Within HSE06+D3(BJ), C15H7Cl2N4O2 (P2_1/c, no. 14) (at 2 GPa) (remark: doubtful: the cell isn't fully relaxed) is found to have a computed smallest direct gap of 0.740 eV and a hole effective mass mh* harmonically averaged over directions of 1.183 m_e.